As1 In1, B_i defect
functional: r2SCAN+rVV10
distance from the B atom to its nearest neighbour, As (charge +3): 2.04 Å
distance from the B atom to its nearest neighbour, As (charge +1): 1.84 Å